An O atom (bonded to 2 In and 1 Ga; 3.50 Å from the defect) at interstitial H (charge +1; as a hydroxyl; nearest metals Ga at 2.4 Å, Ga at 2.5 Å, Ga at 3.2 Å, Ga at 3.2 Å and In at 3.5 Å) in amorphous In-Ga-Zn oxide (In:Ga:Zn = 2:3:1) was studied in r²SCAN (remark: such values missed their lab check; a learned potential made the glass; includes a lasting rearrangement of the glass), where its C_Q(¹⁷O) equals 5.63 MHz and its quadrupole asymmetry parameter η equals 0.23.